Simulation summary

TiPt2Ga (P63/mmc) was studied in PET-MAD-S 1.6 (machine-learned potential) (remark: without LO-TO splitting), where its highest optical phonon frequency at Γ equals 239 cm^-1. hexagonal SrAgCO3F (P-6m2) was studied in DFT (LDA) (remark: without LO-TO splitting), where its highest optical phonon frequency at Γ equals 1401 cm^-1. Within hybrid DFT (HSE06), monoclinic Ag3Fr2Cl5 (C2/m) (on the lattice of Fr2Na3Cl5) (remark: without LO-TO splitting) is found to have a highest optical phonon frequency at Γ of 185 cm^-1. Within DFT (PBEsol), monoclinic GeZr2O6 (Cm) (remark: without LO-TO splitting) is found to have a highest optical phonon frequency at Γ of 769 cm^-1. Within PET-OMat-S+D3(BJ) (machine-learned potential), hexagonal Al4SiC4 (+3% uniaxial strain along [1-100]) (remark: without LO-TO splitting) is found to have a highest optical phonon frequency at Γ of 880 cm^-1. Within DFT (r2SCAN), tetragonal In2AgPSe2 (I-4m2) (+0.5% biaxial strain in the (001) plane) (remark: without LO-TO splitting) is found to have a highest optical phonon frequency at Γ of 310 cm^-1. Within DFT (PBEsol), TiGe2O6 (P-31m) (on the lattice of TiSn2O6) (remark: without LO-TO splitting) is found to have a highest optical phonon frequency at Γ of 569 cm^-1. rhombohedral ordered Cd0.4Zn0.6S0.6Se0.4 (R3m) was studied in PET-OMat-S (machine-learned potential) (remark: without LO-TO splitting), where its highest optical phonon frequency at Γ equals 318 cm^-1.